DFT results

Q: What does r2SCAN give for Ti2AlC MAX phase (P63/mmc) (spin-orbit: if heavy)?
A: The phonon-limited resistivity at 300 K along the most conductive direction (r2SCAN, with any spin-orbit correction) is 8.45 μΩ cm, the ratio of worst-direction to best-direction resistivity in r2SCAN, after any SOC correction is 3.92, the phonon contribution to the electrical resistivity at 77 K (Ziman formula) is 0.66 μΩ cm, the r2SCAN phonon-limited temperature coefficient of resistivity α at 300 K with any correction for spin-orbit coupling is 0.449 % per K, the τ<sub>Drude</sub> (300 K, r2SCAN, SOC-corrected where applicable) is 27.9 fs and the plasma frequency (r2SCAN, with any SOC correction) is 3.95 eV.